Computed values

Crystal & Case & Method & Remark & log10 of the net turnover frequency in s⁻¹ at 150 °C, neglecting competing reactions & log10 of the net turnover frequency in s⁻¹ at 250 °C, neglecting competing reactions & log10 of the net turnover frequency in s⁻¹ at 350 °C, neglecting competing reactions \\
\hline
amorphous SiO$_{2}$ with 4.1 OH/nm² & reaction Ru(dmbd)(CO)3 → Ru(dmbd)(CO)2* + CO (Ru(dmbd)(CO)3 = tricarbonyl(2,3-dimethylbutadiene)ruthenium) at a full inhibitor layer of acetic acid (bound by AcOH + OH* → C2H3O2* + H2O; 3.4 per nm²), less one molecule per cell,, 1.45 nm² surface unit cell, gas-phase pressure of 10 Pa & transition-state theory on optB88-vdW//r2SCAN+rVV10 & not checked against measurements; one patch of a glass that a learned potential made; the slab has a lower form; with estimated vibrations & -11.8 & -9.8 & -8.5 \\
bare W(110) surface & reaction [C2H5O]* + Ru(tmm)(CO)3 → [C2H5O]Ru(tmm)(CO)2* + CO (Ru(tmm)(CO)3 = tricarbonyl(trimethylenemethane)ruthenium) at a full inhibitor layer of ethanol (bound by EtOH → C2H5O* + ½ H2; 6.7 per nm²), less one molecule per cell,, 1.48 nm² surface unit cell, gas-phase pressure of 10 Pa & transition-state theory on r2SCAN+rVV10 & not checked against measurements; from a constrained structure, not a true saddle; the final products' energy is unknown; the reference layer relaxed to a lower form; with estimated vibrations & -47.0 & -38.7 & -33.0 \\
amorphous HfO2 with 6.7 OH per nm² & reaction O-H* + Ru(tmm)(CO)3 → O-Ru(CO)3(tmm·H)* (Ru(tmm)(CO)3 = tricarbonyl(trimethylenemethane)ruthenium) at a full inhibitor layer of trimethoxy(propyl)silane (bound by Si(nPr)(OMe)3 + H* → SiC5H13O2* + CH4O; 2.5 per nm²), 1.19 nm² cell, gas at 10 Pa & transition-state theory on optB88-vdW//r2SCAN+rVV10 & not checked against measurements; from a constrained structure, not a true saddle; one patch of a glass that a learned potential made; the final products' energy is unknown; with estimated vibrations & -37.1 & -30.3 & -25.7 \\
a-Si$_{3}$N$_{4}$ with an areal density of 4.3 per nm² for NH$_{2}$ and 4.3 per nm² for NH & reaction N-H* + Ru(EtCp)(dmpd) → N-Ru(dmpd)* + EtCpH (Ru(EtCp)(dmpd) = (2,4-dimethylpentadienyl)(ethylcyclopentadienyl)ruthenium) at a full inhibitor layer of butanal (bound by butanal → C4H8O*; 0.9 per nm²), 1.16 nm² surface unit cell, gas-phase pressure of 10 Pa & transition-state theory on optB88-vdW//r2SCAN+rVV10 & not checked against measurements; crowded by its periodic images; its edge-sharing tetrahedra may be unusually reactive; one patch of a glass that a learned potential made; the product can fall back, so it assumes a further step that takes 1 s; the slab has a lower form; with estimated vibrations & -15.7 & -14.9 & -12.6 \\